{"compound": "ordered InP0.5As0.25Sb0.25", "space_group": "I-4", "method": "AFQMC", "crystal binding energy relative to isolated atoms [eV atom⁻¹]": 3.178}
{"compound": "Sr3CaGa2", "space_group": "P4/mmm", "method": "DFT (PBEsol)", "lowest optical phonon frequency at Γ (imaginary shown as negative) [cm-1]": 53.26, "300 K lattice-scattering resistivity in the basal plane [μΩ cm]": 46.81, "phonon resistivity ρph parallel to c at room temperature [μΩ cm]": 75.07, "λep": 0.538, "mean free path le of conduction electrons at room temperature [nm]": 5.133}
{"compound": "B3Ni2Pt", "space_group": "C2/m", "method": "PET-OMat-S (machine-learned potential)", "atomic volume [A^3/atom]": 10}
{"compound": "CTa2Zn", "space_group": "R-3m", "method": "DFT (r2SCAN)", "electrical resistivity at 300 K [μΩ cm]": 31}